DFT (LDA) gives BeMn5Te6 in Cm (remark: not the ground state; doubtful: it includes the strain energy of another functional's geometry) an energy relative to the composition-weighted average of BeTe and MnTe in their F-43m forms of 6.565 meV atom⁻¹.